First-principles data

Q: What does PBE0-D3(BJ)//ωB97X-D3(BJ) give for the dissociative attachment process e + SnClBr2 → Cl⁻ + SnBr2 in the gas phase (remark: not checked against measurements)?
A: The thermochemical reaction threshold ΔE(0 K) is -1.51 eV.

Q: What does r2SCAN give for an H atom (neighbours Zn at 1.71 Å (which has 4 O), Zn at 1.86 Å (3 O); nearest O at 2.41 and 2.43 Å) with the most spin in its sphere at interstitial H (charge 0; as H on metal; nearest metals Zn at 1.7 Å, Zn at 1.9 Å, Zn at 2.7 Å, In at 2.8 Å and Zn at 2.8 Å) in In-Ga-Zn oxide (amorphous, 1:3:2 metal atomic ratio) (remark: a learned potential made the glass; this form is never the stable one in HSE06)?
A: The ¹H a_iso is 801 MHz, the A_min(¹H) (hyperfine principal value of smallest magnitude) is 799 MHz, the intermediate-magnitude principal value of the ¹H hyperfine tensor is 801 MHz and the ¹H HFCC (largest-magnitude principal component) is 803 MHz.

Task: estimate the r²SCAN on HSE06 geometries result for the (Ge(Si)–Zn(Si)) defect complex in diamond cubic Si (Fd-3m, cubic) (charge 0, spin 1, about Cs symmetry, nucleus: Zn with 3 Si at 2.33 to 2.44 Å and 1 Ge at 2.50 Å, part of the defect, 2.5 Å from the atom with the most spin) (remark: the ground state is unsure; the isotropic part lacks core polarization).
Answer: ⁶⁷Zn isotropic hyperfine interaction A_iso -13.2 MHz and axial component (A∥ − A_iso)/2 of the ⁶⁷Zn hyperfine tensor -4.37 MHz

Task: estimate the transition-state theory on optB88-vdW//r²SCAN+rVV10 result for the reaction N-H* + Hf(NMe2)4 → N-Hf(NMe2)3* + HNMe2 (Hf(NMe2)4 = tetrakis(dimethylamido)hafnium) at a full inhibitor layer of butanal (bound by butanal → C4H8O*; 0.9 per nm²) on a-Si3N4 slab terminated by NH2 (4.3 nm⁻²) and NH (4.3 nm⁻²) (A = 1.16 nm², P = 10 Pa) (remark: not checked against measurements; its edge-sharing tetrahedra may be unusually reactive; one patch of a glass that a learned potential made; the slab has a lower form; with estimated vibrations).
Answer: base-10 logarithm of the per-site net rate in s⁻¹ at 150 °C, assuming no competing reactions 3.8, base-10 logarithm of the per-site net rate in s⁻¹ at 250 °C, assuming no competing reactions 1.9 and base-10 logarithm of the per-site net rate in s⁻¹ at 350 °C, assuming no competing reactions 0.4

Task: estimate the transition-state theory on rev-vdW-DF2//r²SCAN+rVV10 result for the reaction O-H* + Hf(NMe2)4 → O-Hf(NMe2)3* + HNMe2 (Hf(NMe2)4 = tetrakis(dimethylamido)hafnium) at a full inhibitor layer of 1,3-diisopropylimidazol-2-ylidene (bound by IiPr + H* → C9H17N2*; 0.7 per nm²) on amorphous SiO2 surface with an OH density of 4.1 nm⁻² (A = 1.45 nm², P = 10 Pa) (remark: not checked against measurements; from a constrained structure, not a true saddle; one patch of a glass that a learned potential made; the slab has a lower form; with estimated vibrations).
Answer: Arrhenius Ea of the reaction from the adsorbed state at 250 °C 0.20 eV, base-10 logarithm of the unimolecular rate constant from the adsorbed state in s⁻¹ at 250 °C 11.2, log10 of the reverse rate constant in s⁻¹ at 250 °C 3.4 and log10 of the reactive sticking coefficient at 250 °C -0.5

Q: What does HSE06 give for La(Hf) in monoclinic HfO2 (P21/c, monoclinic) (lowest-energy structure taken separately for each charge) (remark: not checked against measurements)?
A: The Ω_rel at q = 0 is 14.0 Å^3.

Q: What does HSE06 on r²SCAN geometries give for an O atom (bonded to 1 In, 1 Ga and 1 Zn; to 2 In, 1 Ga and 1 Zn without the defect; 2.41 Å from the defect) at an O vacancy (charge +2; the missing O was bonded to 2 In and 1 Ga; nearest metals In at 2.2 Å, Ga at 2.5 Å, In at 2.5 Å, Zn at 3.4 Å and In at 3.9 Å) in amorphous In-Ga-Zn oxide (In:Ga:Zn = 1:1:2) (remark: such values missed their lab check; a learned potential made the glass; includes a lasting rearrangement of the glass)?
A: The NQCC C_Q for ¹⁷O is 4.88 MHz.

Q: What does r²SCAN+rVV10 give for the reaction Si-CH3 + NH3 → Si-NH2 + CH4 of one molecule with one Si-CH3 bond in a-SiCN:H with 39 at.% H (modeled as Si36N22C28H54) (one bond chosen as representative, 1.87 Å long, coordination 2 N + 2 C at the attacked Si and 3 H + 1 Si at the leaving C, angles to the bond at that C 110°, 111°, 113°) (remark: the glass is a bond-switching model)?
A: The calculated HOMO–LUMO gap at Γ of the initial molecule-free cell is 4.08 eV, the calculated HOMO–LUMO gap of the reactant-complex cell at Γ is 4.02 eV, the calculated band gap Eg at Γ for the transition structure is 3.75 eV and the calculated product-state energy gap of the cell at the Gamma point is 4.07 eV.